aluminum nitride, complex of a substitutional Ge impurity at the Al site and a substitutional Ti impurity at the Al site, charge -1, spin 1/2, about Cs symmetry, nucleus: N with 3 Al at 1.86 to 1.88 Å and 1 Ti at 2.06 Å, 2.06 Å from the atom with the most spin, mean of 2 alike by r2SCAN on HSE06 geometries (remark: in a test radical the isotropic part was over 25% off the all-electron value) => isotropic ¹⁴N hyperfine coupling a 0.32 MHz, axial ¹⁴N hyperfine coupling b (A∥ = a + 2b) 1.14 MHz